AlN (aluminum nitride), gallium–lithium complex (GaAl–LiAl), charge +1, spin 3/2, about Cs symmetry, nucleus: N with 3 Al at 1.87 Å and 1 Li at 2.01 Å, 3.28 Å from the atom with the most spin | DFT-HSE06 | principal ¹⁴N hyperfine value (smallest in size): 1.88 MHz | principal ¹⁴N hyperfine value (middle in size): 1.97 MHz | principal ¹⁴N hyperfine value (largest in size): 12.7 MHz | core-polarization part of the isotropic ¹⁴N hyperfine coupling: -4.33 MHz